Computed values

G0W0 with spin-orbit coupling predicts that Na2Te (sodium telluride) (Fm-3m) has a calculated band gap of 3.78 eV.
DFT (r2SCAN) gives BaZr(BO3)2 (barium zirconium borate) (R-3) a bulk elastic modulus of 97 GPa.